Calculated properties

Compound & Space group & Case & Functional & Result \\
\hline
(100)-oriented Hf$_{4}$CN surface & Cmmm & 7.6 Å film & DFT-PBE & E$_{vac}$ − E$_{F}$ 3.62 eV \\
C & - & $\mathrm{Si_{C}}$ defect in a sheet, under +3.2% of biaxial strain in its plane, 1 in 32 & DFT-PBE & valence band maximum below the vacuum level 4.62 eV \\